{"compound": "SrBi2O4", "space_group": "R-3m, no. 166", "method": "r2SCAN+D3(BJ)", "remark": "without LO-TO splitting", "highest zone-center phonon frequency [cm-1]": 697}
{"compound": "ordered AlAs0.2Sb0.8", "space_group": "Imm2, no. 44", "method": "DFT (PBEsol)", "remark": "without LO-TO splitting", "highest zone-center phonon frequency [cm-1]": 337}
{"compound": "KMgTeI", "space_group": "P3m1, no. 156", "method": "DFT (PBEsol)", "remark": "without LO-TO splitting", "highest zone-center phonon frequency [cm-1]": 271}
{"compound": "BeZn2S3", "space_group": "P3m1, no. 156", "system": "at 1 GPa", "method": "PBEsol+U+D3(BJ)-ATM", "remark": "without LO-TO splitting", "highest zone-center phonon frequency [cm-1]": 608}